amorphous indium-gallium oxide (2:1 In:Ga), Ga atom (bonded to 4 O at 1.83 to 1.94 Å), pristine, quenched model 7 by HSE06 on r²SCAN geometries (remark: such values missed their lab check; a learned potential made the glass) -> C_Q(⁷¹Ga) 30.3 MHz
amorphous indium-zinc oxide (1:1 In:Zn), Zn atom (bonded to 4 O; 3.71 Å from the defect) at interstitial H (charge +1; as a hydroxyl; nearest metals In at 2.6 Å, In at 2.7 Å, In at 2.7 Å, In at 2.8 Å and In at 2.9 Å) by r2SCAN (remark: not checked against measurements; a learned potential made the glass; without the cell's charged background, about 0.2 eV higher per unit of positive charge; with the core hole its sign may differ) -> initial-state ΔBE(Zn 1s) vs. the Zn mean in the defect-free film 0.27 eV, initial-state ΔBE(Zn 1s) vs. the same atom without the defect 0.07 eV